First-principles data

When a surface Ge atom (bonded to O and 2 Ge, and to C of the adsorbate; 1.5 Å below the adsorbate-free surface's top heavy atom) beside reacted C2H4 (inserted into a surface Ge-Ge bond) on Ge(100)-(2×1) slab with one OH at the same end of every dimer in a row and one H at the opposite end (coverage 0.78 per nm²) is calculated with r2SCAN on r2SCAN+rVV10 geometries (remark: other products may be lower), the Bader atomic charge q(Ge) in the electronic ground state is 0.97 e and the Bader atomic charge q(Ge) in the core-hole final state, hole charge counted is 0.78 e.